IrSbS in Pca2₁, point defect V(S)
functional: the study of a defect (r²SCAN, against HSE06's band edges)
defect's formation energy in mid-gap, under the growth that favours it: 2.60 eV